Relaxed structures from a DFT study of Ru at the Σ9 (221)[1-10] symmetric tilt grain boundary in fcc Rh

They can include metastable forms and reference structures, such as a clean host or a free molecule. Learned potentials proposed many of the starting structures, and made any amorphous part.

A periodic cell (Rh151Ru), relaxed in r2SCAN with the first 24 atoms held:
152
Lattice="5.3749 8.0623 0 -5.3749 8.0623 0 0 0 24.6096" pbc="T T T"
Rh 0.672 2.05 0.546
Rh -2.016 10.112 0.546
Rh 0.672 10.112 0.546
Rh 3.359 10.112 0.546
Rh -0.672 4.211 1.101
Rh 2.016 4.21 1.101
Rh -0.672 12.273 1.101
Rh 2.016 12.273 1.101
Rh -2.016 6.545 1.684
Rh 0.672 6.545 1.684
Rh 3.359 6.545 1.684
Rh 0.672 14.607 1.684
Rh -0.672 2.514 22.925
Rh -3.359 10.576 22.925
Rh -0.672 10.576 22.925
Rh 2.016 10.576 22.925
Rh -4.703 8.241 23.508
Rh -2.016 8.241 23.508
Rh 0.672 8.241 23.508
Rh 3.359 8.241 23.508
Rh -3.359 6.081 24.064
Rh -0.672 6.081 24.064
Rh 2.016 6.081 24.064
Rh -0.672 14.143 24.064
Rh -3.36 8.731 2.366
Rh -0.673 8.731 2.366
Rh 2.014 8.73 2.366
Rh 4.702 8.73 2.365
Rh 0.671 2.921 3.013
Rh -2.016 10.983 3.014
Rh 0.671 10.984 3.013
Rh 3.359 10.983 3.013
Rh -3.36 5.168 3.611
Rh -0.671 5.168 3.61
Rh 2.015 5.168 3.611
Rh -0.673 13.23 3.611
Rh -4.705 7.392 4.247
Rh -2.017 7.39 4.247
Rh 0.671 7.393 4.247
Rh 3.358 7.392 4.247
Rh -0.673 1.571 4.904
Rh -3.36 9.633 4.905
Rh -0.673 9.633 4.906
Rh 2.014 9.634 4.904
Rh -2.015 3.83 5.522
Rh 0.673 3.829 5.521
Rh -2.015 11.892 5.523
Rh 0.672 11.892 5.522
Rh -3.36 6.053 6.153
Rh -0.673 6.053 6.153
Rh 2.015 6.052 6.154
Rh -0.673 14.114 6.154
Rh -4.703 8.273 6.789
Rh -2.017 8.271 6.785
Rh 0.669 8.273 6.789
Rh 3.358 8.273 6.787
Rh -0.67 2.471 7.405
Rh -3.358 10.531 7.407
Rh -0.673 10.531 7.407
Rh 2.015 10.533 7.405
Rh -2.015 4.715 8.06
Rh 0.672 4.715 8.057
Rh -2.015 12.773 8.063
Rh 0.673 12.778 8.057
Rh -3.359 6.938 8.704
Rh -0.673 6.938 8.704
Rh 2.013 6.935 8.699
Rh -0.671 14.997 8.699
Rh 0.668 1.119 9.294
Rh -2.015 9.189 9.316
Rh 0.676 9.182 9.294
Rh 3.359 9.182 9.295
Rh -0.673 3.377 9.938
Rh 2.016 11.439 9.938
Rh 2.025 3.369 9.959
Rh -0.682 11.432 9.959
Rh -2.017 5.563 10.618
Rh 0.676 5.553 10.62
Rh 3.358 5.562 10.624
Rh 0.665 13.615 10.62
Rh -3.351 7.917 11.235
Rh -0.68 7.917 11.236
Rh 2.014 7.894 11.211
Rh 4.705 7.894 11.211
Rh 0.672 2.001 11.753
Ru -2.018 10.039 11.757
Rh 0.667 10.063 11.753
Rh 3.357 10.057 11.756
Rh -3.362 6.01 12.847
Rh -0.676 6.01 12.847
Rh 2.011 6.014 12.851
Rh -0.674 14.077 12.851
Rh -2.018 3.855 13.407
Rh 0.669 3.857 13.408
Rh -2.017 11.906 13.355
Rh 0.671 11.919 13.408
Rh -0.676 1.511 13.979
Rh -3.365 9.565 13.957
Rh -0.675 9.564 13.956
Rh 2.011 9.573 13.979
Rh -4.705 7.391 14.669
Rh -2.017 7.387 14.67
Rh 0.67 7.391 14.669
Rh 3.357 7.392 14.669
Rh -3.361 5.141 15.317
Rh -0.672 5.141 15.317
Rh 2.017 5.141 15.318
Rh -0.676 13.204 15.318
Rh 0.673 2.893 15.91
Rh -2.017 10.955 15.9
Rh 0.667 10.956 15.909
Rh 3.358 10.955 15.912
Rh -3.357 8.734 16.543
Rh -0.676 8.734 16.544
Rh 2.013 8.734 16.547
Rh 4.704 8.734 16.547
Rh -2.016 6.494 17.207
Rh 0.671 6.494 17.208
Rh 3.359 6.493 17.208
Rh 0.671 14.556 17.208
Rh -0.675 4.232 17.82
Rh 2.014 4.23 17.818
Rh -0.676 12.293 17.818
Rh 2.013 12.294 17.82
Rh 0.671 2.014 18.454
Rh -2.017 10.076 18.451
Rh 0.67 10.076 18.454
Rh 3.358 10.076 18.455
Rh -3.361 7.857 19.088
Rh -0.671 7.857 19.088
Rh 2.016 7.858 19.09
Rh 4.702 7.859 19.09
Rh -2.018 5.595 19.702
Rh 0.671 5.596 19.702
Rh 3.357 5.596 19.702
Rh 0.669 13.658 19.703
Rh -0.673 3.358 20.363
Rh 2.014 3.358 20.363
Rh -0.674 11.42 20.363
Rh 2.013 11.42 20.363
Rh 0.671 1.134 20.997
Rh -2.017 9.196 20.994
Rh 0.67 9.196 20.997
Rh 3.358 9.197 20.997
Rh -3.361 6.948 21.594
Rh -0.674 6.949 21.594
Rh 2.014 6.949 21.595
Rh -0.673 15.011 21.595
Rh -2.017 4.699 22.244
Rh 0.67 4.699 22.244
Rh -2.017 12.761 22.244
Rh 0.67 12.761 22.244

A periodic cell (Rh151Ru), relaxed in r2SCAN with the first 24 atoms held:
152
Lattice="5.3749 8.0623 0 -5.3749 8.0623 0 0 0 24.6096" pbc="T T T"
Rh 0.672 2.05 0.546
Rh -2.016 10.112 0.546
Rh 0.672 10.112 0.546
Rh 3.359 10.112 0.546
Rh -0.672 4.211 1.101
Rh 2.016 4.21 1.101
Rh -0.672 12.273 1.101
Rh 2.016 12.273 1.101
Rh -2.016 6.545 1.684
Rh 0.672 6.545 1.684
Rh 3.359 6.545 1.684
Rh 0.672 14.607 1.684
Rh -0.672 2.514 22.925
Rh -3.359 10.576 22.925
Rh -0.672 10.576 22.925
Rh 2.016 10.576 22.925
Rh -4.703 8.241 23.508
Rh -2.016 8.241 23.508
Rh 0.672 8.241 23.508
Rh 3.359 8.241 23.508
Rh -3.359 6.081 24.064
Rh -0.672 6.081 24.064
Rh 2.016 6.081 24.064
Rh -0.672 14.143 24.064
Rh -3.361 8.73 2.365
Rh -0.673 8.731 2.366
Rh 2.015 8.73 2.365
Rh 4.702 8.73 2.367
Rh 0.671 2.921 3.013
Rh -2.015 10.985 3.011
Rh 0.67 10.985 3.011
Rh 3.359 10.983 3.013
Rh -3.361 5.168 3.611
Rh -0.672 5.168 3.61
Rh 2.016 5.168 3.611
Rh -0.672 13.231 3.604
Rh -4.706 7.391 4.249
Rh -2.018 7.393 4.248
Rh 0.671 7.392 4.248
Rh 3.358 7.391 4.25
Rh -0.673 1.568 4.906
Rh -3.358 9.635 4.898
Rh -0.673 9.633 4.905
Rh 2.012 9.635 4.898
Rh -2.016 3.827 5.521
Rh 0.674 3.826 5.521
Rh -2.014 11.892 5.521
Rh 0.671 11.892 5.521
Rh 2.012 6.048 6.15
Rh -3.357 6.048 6.15
Rh -0.672 6.05 6.154
Rh -0.672 14.117 6.165
Rh -4.713 8.261 6.796
Rh -2.018 8.271 6.787
Rh 0.672 8.271 6.787
Rh 3.367 8.26 6.795
Rh -0.672 2.472 7.402
Rh -3.362 10.523 7.401
Rh -0.672 10.53 7.403
Rh 2.019 10.523 7.401
Rh -2.018 4.71 8.058
Rh 0.675 4.71 8.058
Rh -2.006 12.785 8.061
Rh 0.663 12.784 8.06
Rh -3.375 6.934 8.695
Rh -0.672 6.932 8.697
Rh 2.03 6.933 8.695
Ru -0.672 14.993 8.706
Rh 0.664 1.107 9.288
Rh -2.019 9.178 9.293
Rh 0.674 9.178 9.292
Rh 3.367 9.169 9.288
Rh -0.672 3.37 9.935
Rh 2.017 3.374 9.938
Rh -0.673 11.427 9.939
Rh 2.012 11.437 9.937
Rh -2.017 5.554 10.619
Rh 0.67 5.554 10.619
Rh 3.363 5.562 10.604
Rh 0.665 13.623 10.605
Rh -3.359 7.894 11.212
Rh -0.672 7.891 11.202
Rh 2.015 7.894 11.211
Rh 4.703 7.877 11.185
Rh 0.667 1.988 11.756
Rh -2.019 10.053 11.757
Rh 0.671 10.053 11.756
Rh 3.36 10.05 11.756
Rh -3.365 6.016 12.848
Rh -0.675 6.018 12.849
Rh 2.014 6.016 12.848
Rh -0.675 14.074 12.85
Rh -2.017 3.858 13.402
Rh 0.67 3.858 13.402
Rh -2.018 11.919 13.407
Rh 0.67 11.919 13.406
Rh -0.676 1.522 13.987
Rh -3.365 9.578 13.982
Rh -0.676 9.579 13.984
Rh 2.013 9.579 13.982
Rh -4.706 7.396 14.667
Rh -2.018 7.396 14.669
Rh 0.67 7.396 14.669
Rh 3.358 7.396 14.667
Rh -3.361 5.146 15.317
Rh -0.673 5.146 15.316
Rh 2.014 5.146 15.316
Rh -0.673 13.207 15.319
Rh 0.671 2.898 15.914
Rh -2.017 10.959 15.914
Rh 0.67 10.959 15.914
Rh 3.357 10.961 15.914
Rh -3.361 8.736 16.547
Rh -0.673 8.736 16.547
Rh 2.015 8.736 16.547
Rh 4.702 8.737 16.547
Rh -2.017 6.496 17.208
Rh 0.671 6.496 17.208
Rh 3.358 6.497 17.209
Rh 0.671 14.559 17.209
Rh -0.675 4.235 17.822
Rh 2.013 4.235 17.822
Rh -0.675 12.297 17.822
Rh 2.013 12.297 17.822
Rh 0.67 2.017 18.456
Rh -2.017 10.079 18.456
Rh 0.67 10.079 18.456
Rh 3.358 10.079 18.456
Rh -3.36 7.861 19.09
Rh -0.672 7.861 19.09
Rh 2.015 7.861 19.09
Rh 4.703 7.861 19.09
Rh -2.018 5.599 19.704
Rh 0.67 5.599 19.704
Rh 3.357 5.599 19.704
Rh 0.67 13.662 19.704
Rh -0.674 3.36 20.364
Rh 2.013 3.36 20.364
Rh -0.674 11.422 20.364
Rh 2.013 11.422 20.364
Rh 0.67 1.135 20.997
Rh -2.017 9.198 20.997
Rh 0.67 9.198 20.997
Rh 3.358 9.198 20.997
Rh -3.361 6.95 21.596
Rh -0.673 6.95 21.596
Rh 2.014 6.95 21.596
Rh -0.673 15.012 21.596
Rh -2.017 4.7 22.244
Rh 0.67 4.7 22.244
Rh -2.017 12.762 22.244
Rh 0.67 12.762 22.244

A periodic cell (Rh151Ru), relaxed in r2SCAN with the first 24 atoms held:
152
Lattice="5.3749 8.0623 0 -5.3749 8.0623 0 0 0 24.6096" pbc="T T T"
Rh 0.672 2.05 0.546
Rh -2.016 10.112 0.546
Rh 0.672 10.112 0.546
Rh 3.359 10.112 0.546
Rh -0.672 4.211 1.101
Rh 2.016 4.21 1.101
Rh -0.672 12.273 1.101
Rh 2.016 12.273 1.101
Rh -2.016 6.545 1.684
Rh 0.672 6.545 1.684
Rh 3.359 6.545 1.684
Rh 0.672 14.607 1.684
Rh -0.672 2.514 22.925
Rh -3.359 10.576 22.925
Rh -0.672 10.576 22.925
Rh 2.016 10.576 22.925
Rh -4.703 8.241 23.508
Rh -2.016 8.241 23.508
Rh 0.672 8.241 23.508
Rh 3.359 8.241 23.508
Rh -3.359 6.081 24.064
Rh -0.672 6.081 24.064
Rh 2.016 6.081 24.064
Rh -0.672 14.143 24.064
Rh -3.36 8.73 2.365
Rh -0.673 8.73 2.365
Rh 2.015 8.73 2.365
Rh 4.702 8.73 2.365
Rh 0.672 2.92 3.012
Rh -2.016 10.982 3.014
Rh 0.671 10.983 3.012
Rh 3.359 10.984 3.013
Rh -3.36 5.169 3.609
Rh -0.673 5.169 3.609
Rh 2.016 5.167 3.61
Rh -0.673 13.229 3.61
Rh -4.704 7.391 4.247
Rh -2.017 7.391 4.243
Rh 0.67 7.391 4.247
Rh 3.357 7.391 4.247
Rh -0.672 1.571 4.903
Rh -3.36 9.631 4.904
Rh -0.673 9.631 4.904
Rh 2.014 9.633 4.903
Rh -2.015 3.83 5.52
Rh 0.67 3.831 5.516
Rh -2.015 11.888 5.523
Rh 0.675 11.894 5.516
Rh 2.014 6.048 6.153
Rh -3.359 6.051 6.154
Rh -0.673 6.05 6.154
Rh -0.671 14.11 6.153
Rh -4.708 8.269 6.783
Rh -2.017 8.278 6.801
Rh 0.674 8.269 6.784
Rh 3.358 8.271 6.786
Rh -0.67 2.467 7.401
Rh -3.35 10.517 7.413
Rh -0.681 10.518 7.414
Rh 2.014 10.529 7.401
Rh -2.015 4.709 8.058
Rh 0.676 4.702 8.057
Rh -2.015 12.775 8.057
Rh 0.668 12.764 8.057
Rh -3.352 6.942 8.697
Rh -0.68 6.941 8.697
Rh 2.014 6.932 8.696
Rh -0.67 14.994 8.696
Rh 0.69 1.116 9.292
Ru -2.015 9.165 9.307
Rh 0.654 9.179 9.292
Rh 3.359 9.178 9.291
Rh -0.671 3.369 9.935
Rh 2.023 3.358 9.93
Rh -0.681 11.42 9.93
Rh 2.013 11.432 9.935
Rh -2.017 5.551 10.624
Rh 0.668 5.559 10.619
Rh 3.358 5.55 10.621
Rh 0.672 13.621 10.62
Rh -3.364 7.894 11.198
Rh -0.667 7.894 11.198
Rh 2.016 7.892 11.202
Rh 4.702 7.892 11.203
Rh 0.668 1.992 11.758
Rh -2.018 10.041 11.761
Rh 0.671 10.054 11.758
Rh 3.357 10.051 11.753
Rh 2.01 6.018 12.849
Rh -0.674 14.08 12.849
Rh -3.359 6.014 12.851
Rh -0.679 6.014 12.851
Rh -2.017 3.849 13.407
Rh 0.669 3.859 13.404
Rh -2.018 11.924 13.398
Rh 0.671 11.922 13.404
Rh -0.677 1.517 13.983
Rh -3.365 9.581 13.984
Rh -0.675 9.581 13.984
Rh 2.012 9.579 13.984
Rh -4.704 7.396 14.667
Rh -2.017 7.396 14.67
Rh 0.669 7.396 14.667
Rh 3.357 7.395 14.67
Rh -3.36 5.145 15.317
Rh -0.674 5.145 15.317
Rh 2.014 5.146 15.316
Rh -0.673 13.208 15.316
Rh 0.67 2.898 15.914
Rh -2.017 10.96 15.912
Rh 0.67 10.96 15.914
Rh 3.357 10.959 15.915
Rh -3.36 8.737 16.547
Rh -0.673 8.737 16.547
Rh 2.014 8.736 16.548
Rh 4.702 8.736 16.548
Rh -2.016 6.496 17.209
Rh 0.671 6.496 17.208
Rh 3.358 6.496 17.209
Rh 0.671 14.559 17.208
Rh -0.675 4.235 17.822
Rh 2.013 4.235 17.821
Rh -0.675 12.297 17.821
Rh 2.013 12.297 17.822
Rh 0.67 2.017 18.456
Rh -2.017 10.079 18.456
Rh 0.67 10.079 18.456
Rh 3.358 10.079 18.456
Rh -3.36 7.861 19.09
Rh -0.672 7.861 19.09
Rh 2.015 7.861 19.09
Rh 4.703 7.86 19.09
Rh -2.018 5.599 19.704
Rh 0.67 5.599 19.703
Rh 3.357 5.599 19.704
Rh 0.669 13.662 19.704
Rh -0.674 3.36 20.364
Rh 2.013 3.36 20.364
Rh -0.674 11.422 20.364
Rh 2.013 11.422 20.364
Rh 0.67 1.135 20.997
Rh -2.017 9.198 20.997
Rh 0.67 9.198 20.997
Rh 3.358 9.198 20.998
Rh -3.361 6.95 21.596
Rh -0.674 6.95 21.596
Rh 2.014 6.95 21.596
Rh -0.673 15.012 21.596
Rh -2.017 4.7 22.245
Rh 0.67 4.7 22.244
Rh -2.017 12.762 22.244
Rh 0.67 12.762 22.244

A periodic cell (Rh151Ru), relaxed in r2SCAN with the first 24 atoms held:
152
Lattice="5.3749 8.0623 0 -5.3749 8.0623 0 0 0 24.6096" pbc="T T T"
Rh 0.672 2.05 0.546
Rh -2.016 10.112 0.546
Rh 0.672 10.112 0.546
Rh 3.359 10.112 0.546
Rh -0.672 4.211 1.101
Rh 2.016 4.21 1.101
Rh -0.672 12.273 1.101
Rh 2.016 12.273 1.101
Rh -2.016 6.545 1.684
Rh 0.672 6.545 1.684
Rh 3.359 6.545 1.684
Rh 0.672 14.607 1.684
Rh -0.672 2.514 22.925
Rh -3.359 10.576 22.925
Rh -0.672 10.576 22.925
Rh 2.016 10.576 22.925
Rh -4.703 8.241 23.508
Rh -2.016 8.241 23.508
Rh 0.672 8.241 23.508
Rh 3.359 8.241 23.508
Rh -3.359 6.081 24.064
Rh -0.672 6.081 24.064
Rh 2.016 6.081 24.064
Rh -0.672 14.143 24.064
Rh -3.361 8.728 2.364
Rh -0.673 8.728 2.365
Rh 2.015 8.728 2.364
Rh 4.702 8.728 2.366
Rh 0.671 2.918 3.013
Rh -2.018 10.979 3.012
Rh 0.672 10.979 3.012
Rh 3.359 10.98 3.013
Rh -3.359 5.165 3.609
Rh -0.673 5.165 3.609
Rh 2.014 5.165 3.609
Rh -0.673 13.225 3.608
Rh -4.706 7.388 4.248
Rh -2.018 7.389 4.247
Rh 0.67 7.388 4.247
Rh 3.358 7.388 4.248
Rh -0.674 1.565 4.906
Rh -3.362 9.627 4.904
Rh -0.673 9.629 4.903
Rh 2.015 9.627 4.904
Rh -2.015 3.824 5.52
Rh 0.672 3.824 5.52
Rh -2.015 11.889 5.516
Rh 0.671 11.889 5.516
Rh -0.673 14.108 6.15
Rh -3.361 6.045 6.153
Rh -0.673 6.046 6.153
Rh 2.015 6.046 6.152
Rh -4.706 8.264 6.79
Rh -2.018 8.266 6.787
Rh 0.67 8.266 6.786
Rh 3.357 8.264 6.79
Rh -0.672 2.461 7.402
Rh -3.357 10.527 7.398
Rh -0.672 10.526 7.401
Rh 2.013 10.526 7.398
Rh -2.016 4.701 8.058
Rh 0.672 4.701 8.059
Rh -2.014 12.768 8.056
Rh 0.67 12.768 8.056
Rh -3.356 6.921 8.694
Rh -0.673 6.923 8.7
Rh 2.01 6.921 8.694
Rh -0.673 14.989 8.731
Rh 0.664 1.098 9.303
Rh -2.017 9.172 9.291
Rh 0.672 9.171 9.291
Rh 3.366 9.16 9.302
Rh -0.673 3.366 9.939
Rh 2.013 3.357 9.931
Rh -0.673 11.425 9.938
Rh 2.015 11.419 9.931
Rh -2.017 5.541 10.628
Rh 0.669 5.541 10.629
Rh 3.354 5.544 10.625
Rh 0.672 13.607 10.625
Rh -3.37 7.879 11.198
Rh -0.673 7.886 11.206
Rh 2.024 7.878 11.197
Ru 4.702 7.92 11.197
Rh 0.673 1.977 11.758
Rh -2.019 10.044 11.757
Rh 0.67 10.044 11.756
Rh 3.352 10.04 11.758
Rh -0.676 14.129 12.835
Rh -3.363 6.027 12.855
Rh -0.676 6.022 12.856
Rh 2.01 6.027 12.855
Rh -2.017 3.863 13.399
Rh 0.669 3.863 13.399
Rh -2.015 11.933 13.39
Rh 0.667 11.933 13.391
Rh -0.677 1.519 13.977
Rh -3.363 9.592 13.989
Rh -0.677 9.591 13.983
Rh 2.009 9.592 13.989
Rh -4.702 7.408 14.672
Rh -2.017 7.405 14.671
Rh 0.668 7.405 14.671
Rh 3.354 7.407 14.672
Rh -3.362 5.15 15.314
Rh -0.673 5.155 15.323
Rh 2.014 5.15 15.314
Rh -0.674 13.217 15.306
Rh 0.669 2.904 15.912
Rh -2.017 10.97 15.91
Rh 0.668 10.97 15.91
Rh 3.358 10.967 15.912
Rh -0.673 8.745 16.548
Rh 4.702 8.745 16.548
Rh -3.359 8.746 16.55
Rh 2.012 8.745 16.55
Rh -2.017 6.501 17.208
Rh 0.671 6.501 17.208
Rh 3.358 6.503 17.206
Rh 0.67 14.565 17.206
Rh -0.675 4.239 17.823
Rh 2.013 4.24 17.821
Rh -0.675 12.305 17.82
Rh 2.012 12.303 17.821
Rh 0.67 2.022 18.456
Rh -2.017 10.086 18.456
Rh 0.669 10.086 18.456
Rh 3.357 10.085 18.456
Rh -3.359 7.865 19.09
Rh -0.672 7.865 19.09
Rh 2.014 7.865 19.09
Rh 4.702 7.865 19.089
Rh -2.018 5.603 19.704
Rh 0.669 5.603 19.704
Rh 3.356 5.604 19.702
Rh 0.67 13.666 19.702
Rh -0.674 3.363 20.364
Rh 2.013 3.364 20.364
Rh -0.674 11.427 20.363
Rh 2.013 11.426 20.364
Rh 0.67 1.138 20.997
Rh -2.017 9.201 20.997
Rh 0.67 9.201 20.997
Rh 3.358 9.201 20.997
Rh -3.361 6.952 21.595
Rh -0.674 6.952 21.596
Rh 2.014 6.952 21.595
Rh -0.674 15.014 21.595
Rh -2.017 4.701 22.245
Rh 0.67 4.701 22.245
Rh -2.017 12.764 22.244
Rh 0.67 12.764 22.245

A periodic cell (Rh151Ru), relaxed in r2SCAN with the first 24 atoms held:
152
Lattice="5.3749 8.0623 0 -5.3749 8.0623 0 0 0 24.6096" pbc="T T T"
Rh 0.672 2.05 0.546
Rh -2.016 10.112 0.546
Rh 0.672 10.112 0.546
Rh 3.359 10.112 0.546
Rh -0.672 4.211 1.101
Rh 2.016 4.21 1.101
Rh -0.672 12.273 1.101
Rh 2.016 12.273 1.101
Rh -2.016 6.545 1.684
Rh 0.672 6.545 1.684
Rh 3.359 6.545 1.684
Rh 0.672 14.607 1.684
Rh -0.672 2.514 22.925
Rh -3.359 10.576 22.925
Rh -0.672 10.576 22.925
Rh 2.016 10.576 22.925
Rh -4.703 8.241 23.508
Rh -2.016 8.241 23.508
Rh 0.672 8.241 23.508
Rh 3.359 8.241 23.508
Rh -3.359 6.081 24.064
Rh -0.672 6.081 24.064
Rh 2.016 6.081 24.064
Rh -0.672 14.143 24.064
Rh -3.36 8.73 2.365
Rh -0.673 8.726 2.362
Rh 2.014 8.73 2.365
Rh 4.702 8.73 2.365
Rh 0.671 2.921 3.013
Rh -2.015 10.982 3.014
Rh 0.67 10.982 3.014
Rh 3.359 10.983 3.013
Rh -3.36 5.167 3.61
Rh -0.672 5.168 3.612
Rh 2.015 5.167 3.61
Rh -0.672 13.23 3.61
Rh -4.705 7.391 4.247
Rh -2.016 7.394 4.247
Rh 0.669 7.394 4.247
Rh 3.357 7.39 4.247
Rh -0.673 1.569 4.904
Rh -3.359 9.631 4.904
Rh -0.673 9.631 4.902
Rh 2.013 9.631 4.905
Rh -2.015 3.828 5.52
Rh 0.673 3.828 5.52
Rh -2.015 11.889 5.521
Rh 0.672 11.89 5.521
Rh -3.357 6.052 6.148
Rh 2.012 6.052 6.148
Rh -0.672 6.05 6.155
Rh -0.672 14.111 6.154
Rh -4.703 8.267 6.788
Rh -2.016 8.271 6.789
Rh 0.669 8.271 6.789
Rh 3.357 8.267 6.788
Rh -0.671 2.466 7.404
Rh -3.363 10.526 7.399
Rh -0.671 10.541 7.427
Rh 2.019 10.526 7.399
Rh -2.017 4.707 8.059
Rh 0.674 4.706 8.059
Rh -2.009 12.765 8.064
Rh 0.666 12.765 8.064
Rh -3.364 6.921 8.7
Rh -0.672 6.927 8.7
Rh 2.018 6.921 8.7
Rh -0.673 14.994 8.699
Rh 0.674 1.112 9.293
Rh -2.008 9.183 9.295
Rh 0.664 9.183 9.295
Rh 3.357 9.175 9.293
Rh -0.673 3.366 9.935
Rh 2.028 3.364 9.936
Ru -0.673 11.426 9.917
Rh 2.002 11.427 9.936
Rh -2.02 5.547 10.622
Rh 0.673 5.546 10.622
Rh 3.369 5.525 10.629
Rh 0.659 13.588 10.629
Rh -3.357 7.896 11.204
Rh -0.672 7.885 11.207
Rh 2.012 7.897 11.204
Rh 4.703 7.888 11.201
Rh 0.67 1.988 11.756
Rh -2.005 10.058 11.751
Rh 0.656 10.059 11.751
Rh 3.356 10.051 11.756
Rh -3.363 6.025 12.849
Rh 2.011 6.025 12.849
Rh -0.676 6.018 12.851
Rh -0.676 14.091 12.858
Rh -2.019 3.861 13.402
Rh 0.67 3.861 13.401
Rh -2.016 11.928 13.399
Rh 0.667 11.928 13.399
Rh -0.677 1.523 13.983
Rh -3.364 9.587 13.987
Rh -0.677 9.585 13.985
Rh 2.011 9.586 13.986
Rh -4.704 7.403 14.671
Rh -2.018 7.401 14.669
Rh 0.669 7.4 14.669
Rh 3.356 7.403 14.671
Rh -3.362 5.149 15.315
Rh -0.674 5.149 15.317
Rh 2.014 5.149 15.315
Rh -0.674 13.211 15.318
Rh 0.669 2.902 15.914
Rh -2.018 10.963 15.912
Rh 0.67 10.963 15.912
Rh 3.357 10.964 15.914
Rh -3.36 8.74 16.549
Rh -0.673 8.739 16.55
Rh 2.014 8.74 16.549
Rh 4.702 8.74 16.549
Rh -2.017 6.499 17.208
Rh 0.67 6.499 17.209
Rh 3.358 6.499 17.209
Rh 0.671 14.562 17.209
Rh -0.675 4.237 17.821
Rh 2.013 4.238 17.821
Rh -0.675 12.3 17.822
Rh 2.012 12.3 17.821
Rh 0.67 2.02 18.457
Rh -2.017 10.082 18.456
Rh 0.67 10.082 18.456
Rh 3.357 10.082 18.457
Rh -3.36 7.863 19.09
Rh -0.672 7.863 19.091
Rh 2.015 7.863 19.09
Rh 4.702 7.863 19.09
Rh -2.018 5.601 19.704
Rh 0.669 5.601 19.704
Rh 3.357 5.601 19.704
Rh 0.669 13.664 19.704
Rh -0.674 3.362 20.365
Rh 2.013 3.362 20.364
Rh -0.675 11.424 20.365
Rh 2.013 11.424 20.364
Rh 0.67 1.137 20.997
Rh -2.017 9.199 20.997
Rh 0.67 9.199 20.997
Rh 3.358 9.199 20.997
Rh -3.361 6.951 21.596
Rh -0.674 6.951 21.596
Rh 2.014 6.951 21.596
Rh -0.674 15.014 21.596
Rh -2.017 4.701 22.245
Rh 0.67 4.701 22.245
Rh -2.017 12.763 22.245
Rh 0.67 12.763 22.245
